First-principles data

crystal & symmetry & system & theory & remark & result \\
\hline
ScLiO$_2$ & R$\bar{3}$m & - & RPA@r2SCAN & - & energy of formation -3.10 eV per atom \\
C$_{14}$H$_{12}$N$_2$Se$_4$ & P$\bar{1}$ & external pressure of 2 GPa & rVV10 & doubtful: the gap is so narrow that the bands may be inverted & hole mass (harmonic mean over directions) 1.968 m_e \\
RuO$_2$ & P4$_2$/mnm & - & DFT-PBEsol & - & density of states within about 0.2 eV of the Fermi level 0.590 states/eV per atom; shear modulus (Hill average) 96.99 GPa; Young's modulus (Hill average) 261.4 GPa; elastic constant C11 314.4 GPa; elastic constant C12 271.3 GPa; elastic constant C13 217.2 GPa \\
Al$_3$Co$_2$Ti$_3$ & P$\bar{6}$2m & - & DFT-HSE06 & - & energy of formation -0.38 eV per atom \\
Au$_8$Ti & I4/mmm & - & DFT-PBEsol & - & energy of formation -0.12 eV per atom \\
IrTa$_7$ & Im$\bar{3}$m & - & optB86b-vdW & - & volume 17.3 Å³ per atom \\
Sr3N2 & C2/m & +3% uniaxial strain along [100], other dimensions held & PET-OMat-S (machine-learned potential) & - & energy relative to the unstrained cell 4.122 meV/atom; uniaxial stress, positive in tension 1.850 GPa \\
C$_5$H$_{16}$N$_2$O$_{10}$P$_2$ & P$\bar{1}$ & - & DD-PBE0 & - & calculated band gap 7.61 eV \\